Simulation summary

r²SCAN predicts that Au-site Pd in FeAuSb4 [P21/c, no. 14] (1/4 substitution) has a substitution energy of -0.56 eV. LDA gives CdZn3Se3Te [P3m1, no. 156] (remark: doubtful: it includes the strain energy of another functional's geometry) a formation energy of -0.51 eV per atom. PET-OMat-S (machine-learned potential) gives FeNi4 [C2/m, no. 12] a formation energy of -0.04 eV per atom. MVS gives a neutral Mg vacancy in Li2MgSi [F-43m, no. 216] (64-atom simulation cell) (remark: doubtful: the moment doesn't fit the electron count, so bands are partly filled on this k-mesh) a net spin moment of the cell of 1.75 μB and a largest spin moment on one atom of 0.044 μB. HSE gives Pd-site Au (site 1 of 4) in LaHf2Pd9 [P4/mmm, no. 123] (1/18 substitution) (remark: doubtful: it includes the strain energy of another functional's geometry) a substitution energy of 1.08 eV. vdW-DF3-opt2 predicts that Fe2P-type Pd2Si has a density of states within about 0.4 eV of the Fermi level of 0.232 states/eV per atom. r²SCAN gives a 2D sheet of Mo4S5Se2Te (remark: doubtful) an electron affinity of 3.92 eV. HSE predicts that Ti3TaN [Pm-3m, no. 221] has a density of states within about 0.4 eV of the Fermi level of 0.412 states/eV per atom. r²SCAN gives the (10-10) surface of Nb2Ru [P-3m1, no. 164] (15.6 Å thick layer) a surface energy of 2.71 J/m². r²SCAN predicts that Te-site Cl (site 3 of 4) in Cd3Hg3S2Te4 [Pm, no. 6] (1/8 substitution) has a lattice constant a of 7.773 Å, a lattice constant b of 4.499 Å, a lattice constant c of 11.02 Å, a mean distance from the doped site to its 4 nearest neighbours of 2.977 Å and a change in volume per atom of 0.102 %. LDA gives W-site Ta in TiW2NbSe8 [P-6m2, no. 187] (1/8 substitution) (remark: doubtful: the cells may differ in a second way, such as a distortion that only some of them made, so their differences needn't come from the stated change) a density of states within about 0.4 eV of the Fermi level of 0.436 states/eV per atom. r²SCAN gives the (010) surface of TaNb3Mo [P-1, no. 2] (10.3 Å thick layer) a mean distance to the nearest neighbour of 2.711 Å, a distance between the film's outermost nuclei of 8.868 Å and a shortest distance between two atoms of 2.582 Å. GGA-PBEsol predicts that La4AsPSe2 [C2, no. 5] has a density of states within about 0.4 eV of the Fermi level of 0.411 states/eV per atom and an energy of mixing from La2AsSe and La2PSe in the C2/c structure of 1.846 meV/atom. r²SCAN predicts that RuAgCu2 [P3m1, no. 156] has a density of states within about 0.2 eV of the Fermi level of 0.588 states/eV per atom, a mean Fermi velocity of 5.430 10⁵ m/s, a spin polarisation near the Fermi level of -16.70 % and a largest spin moment on one atom of 1.101 μB. GGA-PBEsol predicts that FeCoAl12 [Amm2, no. 38] has a density of states within about 0.4 eV of the Fermi level of 0.393 states/eV per atom. SevenNet-0 (machine-learned potential) gives Zr4TeSe3 [Pmm2] a formation energy of -1.10 eV per atom.